Simulation summary

zinc-blende InP (F-43m) / PBE / Poisson's ratio (Hill average) 0.276 / Vickers hardness (empirical estimate) 4.730 GPa / longitudinal speed of sound in a polycrystal 4.702 km/s / transverse speed of sound in a polycrystal 2.615 km/s / elastic Debye temperature 291.1 K [experimental value: Poisson's ratio 0.36, Vickers hardness 530 kgf/mm² (single crystal), longitudinal speed of sound 5.16 km/s, transverse speed of sound 3.103 km/s (zincblende, 300 K, one of two shear modes), Debye temperature 321 K (zincblende, 0 K)]
cubic perovskite ScLaO3, on the lattice of ScInO3 / revPBE / Poisson's ratio (Hill average) 0.252 / longitudinal speed of sound in a polycrystal 6.884 km/s / transverse speed of sound in a polycrystal 3.965 km/s / elastic Debye temperature 548.2 K